DFT results

## rhombohedral LiMn$_2$AsO$_6$ [R3], element: Li
r2SCAN+U results
energy relative to competing phases after complete removal of lithium: 78 meV per atom

## K2Cu3CoS4 [C222]
r²SCAN results
E$_f$: -0.73 eV per atom

## orthorhombic LaCo$_2$SbN [Cmcm]
r²SCAN results
magnetization M: 0.00 μ_B/atom

## K3LaSb2 [Ibam]
a learned potential, which relaxed it where DFT didn't results
relaxed volume (MLIP only): 44.35 Å^3/atom
MLIP formation energy of the MLIP-relaxed structure: -0.707 eV per atom
energy above hull after MLIP-only relaxation: 97 meV per atom